Relaxed structures from a DFT study of Be on C's site in C (Fd-3m)

They can include metastable forms, forms that only their symmetry keeps from distorting, and reference structures, such as a clean host or a free molecule. Many lattices were held, and may come from another functional. Learned potentials proposed many of the starting structures, and made any amorphous part.

A supercell with the defect (1 Be and 215 C atoms, charge +1, net moment 1 μB), relaxed in HSE06:
216
Lattice="0 0 10.6793 0 -10.6793 0 10.6793 0 0" pbc="T T T"
C 0.446 -10.232 0.446
C 4.007 -10.234 0.444
C 7.571 -10.239 0.445
C 2.232 -8.451 0.447
C 5.809 -8.474 0.444
C 9.346 -8.455 0.445
C 0.442 -6.671 0.448
C 4.106 -6.737 0.382
C 7.57 -6.677 0.443
C 5.792 -4.901 0.442
C 9.343 -4.893 0.445
C 2.131 -4.789 0.382
C 0.422 -3.09 0.444
C 4.002 -3.11 0.446
C 7.565 -3.114 0.445
C 2.224 -1.33 0.444
C 5.785 -1.334 0.445
C 9.341 -1.329 0.445
C 6.686 -9.355 1.332
C 3.117 -9.344 1.334
C 10.23 -9.348 1.333
C 1.328 -7.567 1.334
C 4.921 -7.588 1.315
C 8.456 -7.566 1.334
Be 3.086 -5.862 1.257
C 6.677 -5.787 1.332
C 10.231 -5.784 1.336
C 1.313 -3.987 1.327
C 4.889 -4.014 1.327
C 8.453 -4.004 1.335
C 3.113 -2.224 1.334
C 6.676 -2.224 1.331
C 10.225 -2.215 1.335
C 1.335 -0.443 1.335
C 4.896 -0.446 1.334
C 8.454 -0.446 1.333
C 2.226 -10.233 2.225
C 5.787 -10.235 2.224
C 9.343 -10.235 2.228
C 0.434 -8.463 2.234
C 4.006 -8.452 2.218
C 7.567 -8.456 2.224
C 5.792 -6.678 2.218
C 9.343 -6.675 2.226
C 0.436 -4.894 2.226
C 7.567 -4.895 2.224
C 2.222 -3.107 2.222
C 5.799 -3.101 2.234
C 9.342 -3.112 2.226
C 0.443 -1.331 2.226
C 4.005 -1.332 2.225
C 7.566 -1.332 2.228
C 2.131 -6.737 2.33
C 4.091 -4.804 2.316
C 1.334 -9.346 3.116
C 4.895 -9.344 3.113
C 8.454 -9.345 3.115
C 3.111 -7.569 3.119
C 6.676 -7.566 3.113
C 10.229 -7.565 3.119
C 1.313 -5.792 3.132
C 4.889 -5.793 3.105
C 8.453 -5.785 3.115
C 3.108 -4.011 3.108
C 6.675 -4.006 3.113
C 10.231 -4.004 3.116
C 1.333 -2.224 3.115
C 4.893 -2.225 3.113
C 8.453 -2.224 3.115
C 3.115 -0.445 3.115
C 6.674 -0.446 3.114
C 10.234 -0.444 3.115
C 0.443 -10.235 4.008
C 4.005 -10.233 4.005
C 7.565 -10.233 4.006
C 2.22 -8.466 4.021
C 5.784 -8.453 4.002
C 9.341 -8.456 4.009
C 0.422 -6.676 4.029
C 4.002 -6.673 4.009
C 7.565 -6.675 4.005
C 2.222 -4.897 4.012
C 5.799 -4.885 4.018
C 9.342 -4.894 4.007
C 0.445 -3.114 4.005
C 4.013 -3.099 4.02
C 7.568 -3.111 4.009
C 2.225 -1.333 4.005
C 5.788 -1.33 4.008
C 9.345 -1.334 4.007
C 3.116 -9.349 4.899
C 6.674 -9.345 4.893
C 10.234 -9.345 4.895
C 1.332 -7.565 4.9
C 4.895 -7.565 4.893
C 8.453 -7.566 4.896
C 3.113 -5.785 4.895
C 6.676 -5.789 4.895
C 10.225 -5.784 4.904
C 1.333 -4.005 4.896
C 4.893 -4.006 4.894
C 8.453 -4.005 4.895
C 3.111 -2.223 4.896
C 6.673 -2.226 4.894
C 10.234 -2.225 4.895
C 1.334 -0.445 4.895
C 4.895 -0.445 4.894
C 8.454 -0.445 4.894
C 2.224 -10.236 5.788
C 5.786 -10.233 5.784
C 9.345 -10.234 5.787
C 0.443 -8.456 5.791
C 4.006 -8.455 5.786
C 7.565 -8.455 5.784
C 2.224 -6.675 5.789
C 5.785 -6.675 5.785
C 9.341 -6.674 5.79
C 0.443 -4.894 5.788
C 4.005 -4.895 5.788
C 7.566 -4.891 5.787
C 2.225 -3.114 5.787
C 5.788 -3.111 5.789
C 9.345 -3.113 5.786
C 0.445 -1.334 5.785
C 4.008 -1.333 5.787
C 7.566 -1.333 5.786
C 1.335 -9.345 6.675
C 4.896 -9.346 6.672
C 8.455 -9.346 6.674
C 3.116 -7.565 6.675
C 6.677 -7.566 6.672
C 10.234 -7.565 6.676
C 1.335 -5.784 6.676
C 4.896 -5.785 6.674
C 8.454 -5.787 6.673
C 3.115 -4.005 6.675
C 6.674 -4.005 6.674
C 10.234 -4.004 6.675
C 1.334 -2.224 6.674
C 4.895 -2.225 6.674
C 8.454 -2.225 6.674
C 3.115 -0.446 6.673
C 6.675 -0.446 6.673
C 10.234 -0.445 6.674
C 0.446 -10.232 7.566
C 4.008 -10.237 7.562
C 7.567 -10.234 7.564
C 2.227 -8.455 7.566
C 5.789 -8.456 7.561
C 9.347 -8.454 7.566
C 0.446 -6.673 7.567
C 4.007 -6.676 7.565
C 7.571 -6.675 7.56
C 2.226 -4.894 7.566
C 5.787 -4.895 7.564
C 9.343 -4.891 7.563
C 0.443 -3.111 7.563
C 4.005 -3.115 7.565
C 7.565 -3.113 7.565
C 2.224 -1.331 7.563
C 5.786 -1.335 7.565
C 9.345 -1.333 7.565
C 3.116 -9.351 8.447
C 4.901 -7.568 8.448
C 6.686 -5.787 8.444
C 3.116 -2.22 8.45
C 6.677 -9.346 8.452
C 10.235 -9.345 8.454
C 1.336 -7.564 8.455
C 8.457 -7.567 8.452
C 3.117 -5.785 8.454
C 10.23 -5.787 8.451
C 1.334 -4.003 8.452
C 4.895 -4.007 8.455
C 8.454 -4.004 8.453
C 6.674 -2.226 8.453
C 10.234 -2.224 8.454
C 1.335 -0.444 8.453
C 4.896 -0.447 8.453
C 8.455 -0.446 8.453
C 2.227 -10.233 9.344
C 5.789 -10.237 9.342
C 9.347 -10.233 9.344
C 0.449 -8.451 9.347
C 4.012 -8.465 9.334
C 7.572 -8.457 9.342
C 2.232 -6.672 9.348
C 5.809 -6.676 9.325
C 9.346 -6.674 9.344
C 0.434 -4.886 9.336
C 4.006 -4.902 9.347
C 7.567 -4.895 9.342
C 2.22 -3.099 9.333
C 5.784 -3.117 9.345
C 9.341 -3.111 9.343
C 0.443 -1.329 9.343
C 4.006 -1.334 9.344
C 7.565 -1.335 9.344
C 4.901 -9.351 10.231
C 1.336 -9.344 10.234
C 8.457 -9.347 10.232
C 3.125 -7.578 10.221
C 6.685 -7.57 10.228
C 10.234 -7.565 10.234
C 1.328 -5.786 10.231
C 4.921 -5.805 10.211
C 8.456 -5.785 10.233
C 3.111 -4.001 10.23
C 6.676 -4.006 10.233
C 10.229 -4.001 10.234
C 1.332 -2.219 10.233
C 4.895 -2.226 10.234
C 8.453 -2.223 10.233
C 3.116 -0.445 10.233
C 6.677 -0.447 10.232
C 10.234 -0.443 10.233
